Computed values

- amorphous InGaZnO4 (cooled at 270 K/ps), In atom (bonded to 5 O; 3.97 Å from the defect) at an O vacancy holding two H (charge 0; as two H on metals; the missing O was bonded to 2 In and 2 Zn; nearest metals Zn at 1.8 Å, Zn at 2.0 Å, In at 2.2 Å, Ga at 3.4 Å and Ga at 3.5 Å): r²SCAN (remark: not checked against measurements; a learned potential made the glass; includes a lasting rearrangement of the glass; with the core hole its sign may differ) initial-state In 1s core-level binding energy shift relative to the In average in the defect-free film 0.14 eV, In 1s binding energy shift in the initial-state approximation, relative to the same atom without the defect -0.11 eV